Calculated properties

ωB97M-V/SMD//B3LYP-D4 predicts that the aqueous cleavage of the Ge-Ge bond of GeH3-GeH3 (a cluster model of germanium) by OH⁻ with N(CH3)4⁺ (3 further explicit waters, etchant at 1 mol/L, its parts already together, direct path with no adduct) (remark: this method missed its lab check; a structure keeps a stray imaginary mode) has an electronic energy of the second transition state (hydrogen transfer) with respect to the isolated reactants of 56.0 kJ/mol.